- Ge4SSeTe2 (space group No. 6), neutral Vac_{Te} (site 1 of 2), 32-atom host supercell: HSE06@PBE calculated largest energy gap near the Fermi level 0.722 eV, calculated ε(lowest unoccupied) − ε(highest occupied) 0.722 eV
- (001)-oriented MoP4 surface (space group No. 15), slab thickness = 5.5 Å: DFT (LDA) calculated VBM–CBM gap 0.00 eV
- InBPSb (space group P3m1), (11-20) surface, 3.9 Å film: DFT-PBE surface energy 0.36 J/m²
- Al3CuPt (space group No. 164), neutral Cu_{i}, 30-atom host supercell: DFT-PBE density of states within about 0.4 eV of the Fermi energy 0.224 states/eV per atom
- (100)-oriented Mo2Ti2CN surface (space group No. 44), slab thickness = 6.3 Å: DFT-PBE electron work function 3.81 eV
- Be2SeS (space group No. 115): PET-OMAD-S (machine-learned potential) highest zone-center phonon frequency of the computed cell 629.6 cm-1, formation energy referenced to the F-43m phases of BeSe and BeS 15.09 meV per atom
- InCuSSe (space group No. 156): DFT (r2SCAN) density of states within about 0.4 eV of the Fermi energy 0.149 states/eV per atom
- NaSbSe2 (space group No. 12): DFT (LDA) cell volume per atom 24.4 A^3/atom